DFT results

formula & case & method & remark & result \\
\hline
CH3CH2OH* → CH3CHOH* + H* on Ru(0001) already carrying 2.0 × 10¹⁴ CH2CHCHCH2/cm² & in-plane cell area 1.02 nm² & harmonic transition-state theory on RPBE//rev-vdW-DF2 & the reactant is unbound in this method, so this means little & log10 of the forward rate constant in s⁻¹ at 200 °C 3.5; log10 of the forward rate constant in s⁻¹ at 300 °C 5.0; log10 of the forward rate constant in s⁻¹ at 400 °C 6.1 \\
the reaction HCOOH* → HCOO* + H* on Rh(111) precovered with 9.9 F per nm² & 1.01 nm² cell & harmonic transition-state theory on rev-vdW-DF2 & this method missed its lab check on clean surfaces' barriers; the barrier may be too high, as the path starts above the reactants' lowest state & log10 of the forward rate constant in s⁻¹ at 200 °C -2.0; log10 of the forward rate constant in s⁻¹ at 300 °C 0.5; log10 of the forward rate constant in s⁻¹ at 400 °C 2.4; log₁₀(k_−1/s⁻¹), reverse step, per site with θ = 1 for each reacting adsorbate, T = 300 °C 4.4 \\
surface step MoCl4* + Al* → MoCl3* + AlCl* on an Mo(110) slab carrying 14.3 preadsorbed Al atoms per nm² & in-plane cell area 1.12 nm² & harmonic transition-state theory on optB88-vdW//rev-vdW-DF2 & the same calculation in rev-vdW-DF2 missed its lab check on clean surfaces' barriers; it may split as it lands; the barrier may be too low, as DFT didn't follow the whole path; may be too fast, as any rise to the separated fragments isn't counted & log10 of the forward reaction rate per site in s⁻¹ at unit coverages and 200 °C 6.6; log10 of the forward reaction rate per site in s⁻¹ at unit coverages and 300 °C 7.7; log10 of the forward reaction rate per site in s⁻¹ at unit coverages and 400 °C 8.5 \\
the reaction HCOOH* → COOH* + H* on Ir(111) precovered with 1.9 (EtCp) per nm² & 1.61 nm² cell & harmonic transition-state theory on rev-vdW-DF2 & this method missed its lab check on clean surfaces' barriers & log10 of the forward rate constant in s⁻¹ at 200 °C 5.6; log10 of the forward rate constant in s⁻¹ at 300 °C 6.5; log10 of the forward rate constant in s⁻¹ at 400 °C 7.1; log₁₀(k_−1/s⁻¹), reverse step, per site with θ = 1 for each reacting adsorbate, T = 300 °C 1.9 \\